[r2SCAN] NaBe2F5 (sodium beryllium fluoride) (Cc): net magnetic moment μ = 0.00 μ_B/atom
[r²SCAN+rVV10] SrIn2Ta2O7 (I4/mmm): net magnetic moment μ = 0.00 μ_B/atom